SevenNet-0 (machine-learned potential) run on KBiHf2O6 (P4/mmm) finished: heat of formation = -2.7 eV per atom
DFT-PBE run on Sc6Al2CN (Fm-3m) finished: heat of formation = -0.9 eV per atom
PET-MAD-S 1.6 (machine-learned potential) run on ordered Si0.5Ge2.5Sb4 (Pm) (remark: without LO-TO splitting) finished: highest-frequency Γ mode without LO–TO splitting = 343 1/cm
DFT-PBEsol run on ordered InSb0.25As0.75 (P-43m), +3% (001) biaxial strain finished: volume = 30 A^3/atom
PBE+U run on YPbCo3O7 (Cm) finished: heat of formation = -1.8 eV per atom
DFT-PBEsol run on Ti6GaAs (P-6m2) finished: a = 5.607 Å, lattice parameter c = 4.559 Å, ρ = 5.777 g/cm³, average nearest-neighbor distance = 2.764 Å, shortest Ga–neighbor distance in the first coordination shell = 2.786 Å, distance from Ga to its farthest first-shell neighbor = 2.804 Å
DFT-PBE run on Ta8C5 (R-3m) finished: volume = 13 A^3/atom
LDA+U run on CaPbZrTiO6 (Amm2) (remark: doubtful: it includes the strain energy of another functional's geometry) finished: ΔE vs. Pm order = -14.35 meV atom⁻¹